Computed values

Crystal	Theory	Valence band offset ΔEv (positive if lower in SrH2) [eV]	Conduction band offset ΔEc (positive if lower in SrH2) [eV]
P63/mmc YCuO2(11-20) on Pnma SrH2(001), fit 2	r2SCAN+rVV10 with HSE06 band edges	0.0168	-0.265